Computed values

Ca2Sc2AlSe6 in C2/m, No. 12 was studied in AM05 (remark: doubtful: it includes the strain energy of another functional's geometry), where its excess enthalpy over a mechanical mixture of C2/m Ca2Sc3Se6 and C2/m Ca2Al3Se6 equals 6.086 meV atom⁻¹. The neutral point defect V(Ni) (9-fold site) in YNi4Ga6 in P-6m2, No. 187 (relative to the pure elements, supercell of 33 atoms) was studied in PBEsol, where its defect formation energy equals 0.86 eV. A (11-20) film of ScInS2 (about 7 Å thick (on the ordered crystal's own axes), with Se for the outermost S) was studied in HSE06, where its EA equals 3.30 eV. Within r²SCAN, Cd substituting for Mn in MoMnFeAl in F-43m (1 in 8) is found to have a density of states within about 0.4 eV of the Fermi energy of 0.358 states/eV per atom. Measurements on HfB2 (P6/mmm) find a band gap of 0 eV (a metal, no gap). Within HSE03, AlB2-type HfB2 is found to have a calculated VBM–CBM gap of 0.00 eV. Fr3K2AgP2 in R-3m, No. 166 was studied in r²SCAN, where its volume equals 36.6 Å3/atom. A slab model of the (010) surface of Sr2CuGe2 (roughly 9 angstroms thick, using the ordered phase's crystallographic axes, outermost strontium atoms replaced by sodium) was studied in r²SCAN, where its density of states within about 0.2 eV of the Fermi energy equals 0.384 states/eV per atom. The (101) surface of Ta5RhPt4 in P4/mmm (5.5 Å film) was studied in EV93, where its work function equals 4.07 eV.